DFT results

Calculations on interstitial H in amorphous InGaZnO4 (168-atom sample no. 1) with r²SCAN (remark: a learned potential made the glass; the activation energy is too high, to judge by measurements) yield a long-range migration barrier from the deepest site (charge +1) of 1.33 eV.